DFT results

Crystal	Symmetry	System	Theory	Remark	ΔEf [eV]
MgSc2S4	Fd-3m	neutral S vacancy, 28-atom cell, from the pure elements	DFT (LDA)	doubtful: the cell isn't fully relaxed	4.29
PbMoO4	C2/c	neutral O vacancy, 24-atom cell, from the pure elements	DFT-PBE	doubtful: it includes the strain energy of another functional's geometry	5.12
ordered CuIn₀.₅Al₀.₅O₂	R-3m	Vac_In⁰ center, relative to the pure elements, supercell of 32 atoms	DFT-PBEsol	-	5.19
HfZrCN	R-3m	C_N⁰ center (next to 6 Hf), relative to the pure elements, supercell of 32 atoms	PET-MAD-S 1.6 (machine-learned potential)	-	1.78